Computed values

According to r²SCAN+rVV10, MoCl5 adsorbed on a full inhibitor layer of benzotriazole (bound by benzotriazole + NH2* → C6H4N3* + NH3; 3.4 per nm²), less one molecule per cell, on a-Si₃N₄ with an areal density of 4.3 per nm² for NH₂ and 4.3 per nm² for NH (in-plane cell area 1.16 nm²) (remark: one patch of a glass that a learned potential made; the slab has a lower form) has a shortest Cl–H distance between the molecule and the surface (Cl in the molecule, H in the surface) of 2.39 Å, a shortest Mo–N distance between the molecule and the surface (Mo in the molecule, N in the surface) of 2.32 Å, a precursor Mo height above the top non-hydrogen atom of the undisturbed layer of -2.9 Å and a Bader net charge of the adsorbate of -0.24 e.